DFT results

1. amorphous Ta2O5 with 4.7 OH per nm², reaction C3H9Si* + H2 → C3H10Si + H* at a full inhibitor layer of (dimethylamino)trimethylsilane (bound by SiMe3(NMe2) + H* → SiC3H9* + C2H7N; 3.9 per nm²), 1.27 nm² cell, gas at 10 Pa: transition-state theory on optB88-vdW//r²SCAN+rVV10 (remark: r2SCAN+rVV10 missed its lab check on layers' densities and losses; one patch of a glass that a learned potential made; the slab has a lower form; with estimated vibrations) log10(k/s⁻¹) from the adsorbed state at 250 °C -13.6